We ran r2SCAN+rVV10 with HSE06 band edges on Ag(001) on Ga2O3(11−20) (corundum structure) and found that its n-type barrier height is 0.79 eV.

We ran r²SCAN on TiN(111)/GaN(10-10) interface with O substituted for N (3.03×10¹⁴ cm⁻²) (remark: a lone dopant may differ; an idealized interface; this method failed its lab check on Si and Ge) and found that its electron Schottky barrier height is 0.59 eV and its hole Schottky barrier height is 1.76 eV.

When Cmcm LaRh(001) on Cc Cu2GeSe3(010) is calculated with r2SCAN+rVV10 with HSE06 band edges (remark: this method failed a lab check: a barrier's change between two metals on one substrate), the n-type barrier height is -0.14 eV and the p-type barrier height is 0.62 eV.

When SnP3 on 4H-SiC(000-1) is calculated with r2SCAN with HSE06 band edges (remark: this method failed its lab check), the n-type barrier height is 0.82 eV and the p-type barrier height is 2.31 eV.

We ran r2SCAN with HSE06 band edges on LaTe on top of GaN(000-1) (remark: this method failed its lab check) and found that its n-type barrier height is 1.73 eV and its p-type barrier height is 1.42 eV.

When nitrogen impurity on the C site at the 4H-SiC(0001)/Ti3SiC2(0001) interface (3.05×10¹⁴ cm⁻²) is calculated with r²SCAN (remark: the cell has a built-in field; an idealized interface; this method failed its lab check on Si and Ge), the electron Schottky barrier height is 0.88 eV and the hole Schottky barrier height is 1.72 eV.

When C49-TiSi2 on top of Ga2AsP(110) is calculated with r2SCAN with HSE06 band edges (remark: this method failed a lab check: a barrier's change between two contacts on one III–V crystal; this method failed a lab check: a barrier's change between two nitrides or other such compounds on Si or Ge), the n-type barrier height is 1.03 eV and the p-type barrier height is 0.77 eV.

When Mg(0001) on a Sr-ended SrHfO3(010) substrate is calculated with r2SCAN+rVV10 with HSE06 band edges, the n-type barrier height is 1.64 eV.